Simulation summary

Compound	Case	Theory	Remark	E_seg,min (from a substitutional site in bulk RhAl, negative if bound) [eV]
substitutional Cl on the Rh site at the Σ3 (111)[1-10] symmetric tilt grain boundary of CsCl-type RhAl	one impurity atom per 0.61 nm²	PBEsol	not checked against measurements	-1.78